First-principles data

Calculations on a (100) film of Fe2Co5 (about 8 Å thick ({310} on the underlying cubic axes), with Ti for the outermost Fe) with r2SCAN (remark: doubtful) yield a density of states within about 0.2 eV of the Fermi level of 0.788 states/eV per atom, a spin polarisation near the Fermi level of -57.67 % and a largest spin moment on one atom of 2.795 μB. With r2SCAN, we obtain for NbRu$_{2}$Ti [Fm$\bar{3}$m, cubic] (remark: doubtful) a density of states within about 0.2 eV of the Fermi level of 0.758 states/eV per atom. Calculations on molybdenum-site lead (Pb$_\text{Mo}$) in MoGaAs [I4mm, tetragonal] (11.1% Pb-doped) with PBEsol yield a lattice constant a of 3.340 Å, a lattice constant c of 8.481 Å, a mean distance from the doped site to its 14 nearest neighbours of 3.025 Å and a change in volume per atom of 5.319 %. Calculations on neutral antisite carbon on the aluminum sublattice (C$_\text{Al}$) in 211 MAX phase V$_{2}$AlC (cell size N$_{atoms}$ = 32) with TPSS yield a density of states within about 0.4 eV of the Fermi level of 0.592 states/eV per atom. With PBE+D3(BJ), we obtain for a 2D sheet of InSbTe$_{3}$ [R3m, rhombohedral] (3 ML) (remark: doubtful) a work function of 4.47 eV. With PBE, we obtain for nitrogen-site fluorine (F$_\text{N}$) (site 4 of 4) in TaNb$_{5}$N$_{6}$ [Pmm2, orthorhombic] (1/12 substitution) (remark: doubtful: it includes the strain energy of another functional's geometry) a substitution energy of 2.28 eV. Calculations on the FeB-type TiSi(100) surface (slab thickness = 9.8 Å) with rev-vdW-DF2 yield a density of states within about 0.2 eV of the Fermi level of 0.572 states/eV per atom. Calculations on the (11-20) surface of SnSiGe2 [P3m1] (8.2 Å film, hydrogen-capped) with WC yield an electron affinity of 3.22 eV. With PBEsol, we obtain for the VNbS$_{4}$(100) surface [Cmmm, orthorhombic] (slab thickness = 16.4 Å) a mean distance to the nearest neighbour of 2.317 Å, a distance between the film's outermost nuclei of 15.86 Å and a shortest distance between two atoms of 2.237 Å. Calculations on ordered TiSe$_{1.5}$Te$_{0.5}$ [P3m1, trigonal] with LDA yield a density of states within about 0.4 eV of the Fermi level of 0.622 states/eV per atom. Calculations on tin-site aluminum (Al$_\text{Sn}$) (site 2 of 2) in ordered Sn$_{0.2}$Si$_{0.8}$ [Cm, monoclinic] (1/6 substitution) with PBE (remark: doubtful: it includes the strain energy of another functional's geometry) yield a substitution energy of -0.10 eV. With Stillinger-Weber (force field), we obtain for ordered Zn$_{0.5}$Hg$_{0.5}$S$_{0.5}$Te$_{0.25}$Se$_{0.25}$ [Pm, monoclinic] an energy of mixing from ZnHgSSe and ZnHgSTe in the P3m1 structure of 1.617 meV/atom. Calculations on HfNbS4 [P2/m] with PBE+D3(BJ) yield a lattice constant a of 5.722 Å, a lattice constant b of 3.443 Å, a lattice constant c of 6.001 Å, a density of 5.613 g/cm³, a mean distance to the nearest neighbour of 2.486 Å and a β of the conventional cell of 90.18 °. Calculations on the Y$_{2}$Sc$_{3}$N$_{5}$(100) surface [C2/m, monoclinic] (slab thickness = 14.3 Å) with LDA yield an electron affinity of 2.86 eV. With PBE, we obtain for a (100) film of PdSi (about 11 Å thick, with Ge for the outermost Si) a density of states within about 0.2 eV of the Fermi level of 0.475 states/eV per atom. Calculations on the NbZrCN(110) surface [P4/mmm, tetragonal] (slab thickness = 4.5 Å) with PET-OMat-S (machine-learned potential) yield a surface energy of 1.32 J/m2. Calculations on In2AlGaP3As [Pmm2] with PBE yield a density of 4.241 g/cm³, a mean distance to the nearest neighbour of 2.459 Å, a lattice constant a of 4.089 Å, a lattice constant b of 8.155 Å, a lattice constant c of 5.802 Å and a mean distance from Al to its 4 nearest neighbours of 2.443 Å. With PBEsol+D3(BJ), we obtain for gallium-site silicon (Si$_\text{Ga}$) (site 1 of 2) in InGa$_{2}$As$_{3}$ [P2$_{1}$, monoclinic] (1/8 substitution) (remark: doubtful: it includes the strain energy of another functional's geometry) a substitution energy of 1.09 eV. With SCAN, we obtain for a sheet of In3GaSe3S (remark: doubtful) an ionization potential of 6.20 eV. With PBE0, we obtain for neutral antisite silicon on the nitrogen sublattice (Si$_\text{N}$) in chalcopyrite MgSiN$_{2}$ [I$\bar{4}$2d, tetragonal] (cell size N$_{atoms}$ = 32) a calculated gap between filled and empty levels of 1.570 eV, a net spin moment of the cell of 1 μB and a largest spin moment on one atom of 0.248 μB. With r2SCAN, we obtain for ordered InSe$_{0.75}$S$_{0.25}$ [Pm$\bar{3}$m, cubic] a density of 6.149 g/cm³, a mean distance to the nearest neighbour of 2.908 Å, a lattice constant a of 5.815 Å, a mean distance from Se to its 6 nearest neighbours of 2.908 Å and a mean distance from S to its 6 nearest neighbours of 2.908 Å. With RPBE, we obtain for the Li$_{4}$NH(110) surface [I4$_{1}$/a, tetragonal] (slab thickness = 8.5 Å) an ionization potential of 3.13 eV. With PBE, we obtain for O substituting for N (site 2 of 2) in Ta5NbN3 [Cm] (1 in 9) a substitution energy of -0.29 eV. With PBE+D3(BJ), we obtain for a 2D sheet of rhombohedral Bi$_{2}$Se$_{3}$ (3 ML) an ionization potential of 5.50 eV.